amorphous InGaZnO<sub>4</sub> cooled from the melt at 3 K/ps, Zn atom (bonded to 4 O; 3.52 Å from the defect) at an O vacancy holding two H (charge 0; as two H on metals; the missing O was bonded to 2 In and 1 Zn; nearest metals In at 2.0 Å, In at 2.1 Å, Zn at 2.2 Å, Ga at 2.9 Å and Zn at 3.3 Å); r²SCAN (remark: such values missed their lab check; a learned potential made the glass); quadrupole coupling C_Q of ⁶⁷Zn: -23.0 MHz; field-gradient asymmetry η: 0.78